DFT results

r2SCAN + spin-orbit coupling predicts that CsK3ZnSb2 in P63/mmc has an energy separation of the spin-split valence bands of 0.00 meV, a k-linear spin-splitting coefficient of the valence band of 0.00 eV Å, a conduction band spin-splitting energy of 0.00 meV and a k-linear conduction-band spin-splitting coefficient of 0.00 eV Å. r2SCAN meta-GGA predicts that GdZnGa in P63/mmc has a number of electrons in occupied 5d states per Gd atom of 2.4, a centre of gravity of the occupied Gd 5d states with respect to the Fermi energy of -2.23 eV, a number of electrons in occupied 4f states per Gd atom of 7.0, a centre of gravity of the occupied Gd 4f states with respect to the Fermi energy of -5.33 eV, a number of electrons in occupied 3d states per Zn atom of 9.9 and a centre of gravity of the occupied Zn 3d states with respect to the Fermi energy of -7.42 eV. r2SCAN meta-GGA predicts that the Pt-Cu-Zn-Sn compound PtCuZn3Sn2 in P63/mmc has an absorptive part of the interband relative permittivity at 0.5 eV of 54, an absorptive part of the interband relative permittivity at 0.75 eV of 34, an absorptive part of the interband relative permittivity at 1 eV of 30, an absorptive part of the interband relative permittivity at 1.25 eV of 32, an absorptive part of the interband relative permittivity at 1.5 eV of 41 and an absorptive part of the interband relative permittivity at 2 eV of 29. r2SCAN shifted to the HSE06 gap gives TlPuGeO5 in P-1 a n(589 nm) at 5° from the a axis of 2.45, a real part of the refractive index at 589 nm with the electric field 17° off the b axis of 2.56 and an index of refraction at 589 nm almost perpendicular to the ab-plane of 2.76.